Computed values

wurtzite InN in P63mc by rev-vdW-DF2 → bulk modulus 127 GPa [measured: bulk modulus 139 GPa (wurtzite, X-ray)]
TiBe12 in I4/mmm by PBE+D3 → bulk modulus 138 GPa [measured: bulk modulus 134 GPa (298 K, adiabatic)]
Ca3Ga3TaSi2O14 in P321 by r2SCAN+D4 → bulk modulus 115 GPa
orthorhombic perovskite NaMnF3 by revPBE+D3 → bulk modulus 58 GPa